Within r2SCAN (our DFT code, on a learned potential's structure, grain ang: 15, mesh ang: 48, relaxed ang: 10), a Σ11(113) grain boundary in iridium with oxygen occupying interstitial position 1 is found to have a segregation energy normalized by the number of defects of -1.70 eV and a grain boundary energy of -1.58 J/m^2.

Within PET-MAD (a learned potential), a Σ9(114) grain boundary in W with O in hole 1, in a 2-fold cell is found to have a segregation energy normalized by the number of defects of -2.67 eV, a grain boundary energy of 1.41 J/m^2 and an excess volume ΔV/A of 0.373 Å.

a Σ3(112) grain boundary in W with C in hole 1, in a 2-fold cell was studied in r2SCAN (our DFT code, on a learned potential's structure, mesh ang: 24), where its segregation energy normalized by the number of defects equals -1.72 eV.

Within r2SCAN meta-GGA, a (11-23) Ru GB with C solute in interstitial void 2 is found to have a segregation energy normalized by the number of defects of -1.41 eV and an excess volume ΔV/A of 0.410 Å.

a Mo Σ3(111) grain boundary with C at interstitial site 1 (2-fold supercell) was studied in PET-MAD (a learned potential), where its segregation energy normalized by the number of defects equals -1.62 eV and its excess volume ΔV/A equals 0.297 Å.

a co-doped Σ3(112) W grain boundary in a 3-fold cell, with interstice 1 occupied by F, interstice 3 by Si and the tight-site W atom replaced by S was studied in r2SCAN meta-GGA, where its segregation energy normalized by the number of defects equals -0.26 eV, its grain boundary energy equals 0.5 J/m^2, its excess volume ΔV/A equals 1.03 Å and its specific resistance equals 1.898 fΩ m².

Within LDA (VASP, on a learned potential's structure, mesh ang: 32), a (31-40) Ru GB with O solute in interstitial void 1 is found to have a segregation energy normalized by the number of defects of -2.10 eV.

a (10-15) grain boundary in Ru with S for its roomy atom was studied in PET-MAD (a learned potential), where its segregation energy normalized by the number of defects equals -0.45 eV, its grain boundary energy equals 1.44 J/m^2 and its excess volume ΔV/A equals 0.672 Å.

Within r2SCAN meta-GGA, a Σ5(310) grain boundary in Cu with S in hole 1 and O for its roomy atom is found to have a segregation energy normalized by the number of defects of -1.00 eV, a grain boundary energy of -0.62 J/m^2, an excess volume ΔV/A of 1.50 Å and a specific resistance of 1.723 fΩ m².

Within r2SCAN (our DFT code, on a learned potential's structure, coarse mesh), a Σ27(115) grain boundary in Cu with O in hole 1 is found to have a segregation energy normalized by the number of defects of -0.87 eV.

Within r2SCAN meta-GGA, the Mo Σ27(552) GB with S segregated to interstitial position 1 is found to have a segregation energy normalized by the number of defects of -2.67 eV, a grain boundary energy of 1.09 J/m^2, an excess volume ΔV/A of 0.569 Å and a specific resistance of 0.862 fΩ m².

Within r2SCAN (VASP, on a learned potential's structure, cutoff ev: 450, mesh ang: 32, semicore: True), a Σ3(112) grain boundary in W with P for its roomy atom is found to have a segregation energy normalized by the number of defects of -0.9 eV.

Ir Σ5(210) GB (×2 cell) + P_i (site 1) + B_i (site 2) was studied in r2SCAN (VASP, on a learned potential's structure, cutoff ev: 450, mesh ang: 32), where its segregation energy normalized by the number of defects equals -1.75 eV.

Within r2SCAN (VASP, on a learned potential's structure, cutoff ev: 450, mesh ang: 32), a Σ17(223) grain boundary in Cu with S for its roomy atom is found to have a segregation energy normalized by the number of defects of -0.25 eV.

a Σ3(112) boundary in molybdenum containing an interstitial oxygen impurity at site 2 was studied in HSE06 (VASP, on a learned potential's structure, coarse mesh), where its segregation energy normalized by the number of defects equals -1.97 eV and its grain boundary energy equals -1.73 J/m^2.

a Ru (20-21) grain boundary with interstitial S at site 1 and substitutional O at the loose site was studied in HSE06 (our DFT code, on a learned potential's structure, mesh ang: 32), where its segregation energy normalized by the number of defects equals -1.58 eV and its grain boundary energy equals -1.03 J/m^2.

Within r2SCAN meta-GGA, a Σ3(111) grain boundary in Rh with Cl for its roomy atom and F for its tight atom, in a 3-fold cell is found to have a segregation energy normalized by the number of defects of -1.24 eV, a grain boundary energy of -2.00 J/m^2, an excess volume ΔV/A of 2.52 Å and a specific resistance of 1.504 fΩ m².

a Σ = 3 (111) boundary in molybdenum with the atom at its crowded site removed was studied in r2SCAN (VASP, on a learned potential's structure, cutoff ev: 450, mesh ang: 45, semicore: True), where its segregation energy normalized by the number of defects equals -3.15 eV and its grain boundary energy equals 2.00 J/m^2.

Within PET-MAD (a learned potential, grain ang: 16, relaxed ang: 11), a Σ11(113) grain boundary in Rh with S for its roomy atom is found to have a segregation energy normalized by the number of defects of -1.05 eV, a grain boundary energy of -0.98 J/m^2 and an excess volume ΔV/A of 1.19 Å.

Within r2SCAN meta-GGA, a vacancy-containing (11-24) GB in Ru (tight site vacant) is found to have a segregation energy normalized by the number of defects of -2.14 eV, a grain boundary energy of 2.27 J/m^2, an excess volume ΔV/A of 0.347 Å and a specific resistance of 0.75 fΩ m².

Within r2SCAN meta-GGA, a Σ3(111) grain boundary in W with F in hole 1 is found to have a segregation energy normalized by the number of defects of -2.73 eV, a grain boundary energy of 0.11 J/m^2, an excess volume ΔV/A of 0.606 Å and a specific resistance of 1.677 fΩ m².

the Si-doped Rh Σ11(113) grain boundary (substitution at the loose site) was studied in PET-MAD (a learned potential), where its segregation energy normalized by the number of defects equals -0.54 eV and its excess volume ΔV/A equals 0.997 Å.

Within r2SCAN meta-GGA, a Σ13(320) tungsten grain boundary containing one vacancy at the spacious site and another at the compressed site is found to have a segregation energy normalized by the number of defects of -3.28 eV, a grain boundary energy of 2.757 J/m^2 and an excess volume ΔV/A of 0.277 Å.

Within PET-MAD (a learned potential, grain ang: 15, relaxed ang: 11), the second structure of the Σ = 5 (310) boundary in copper with C occupying interstice 2 and S replacing the tightly packed Cu atom is found to have a segregation energy normalized by the number of defects of -0.46 eV, a grain boundary energy of 0.56 J/m^2 and an excess volume ΔV/A of 1.27 Å.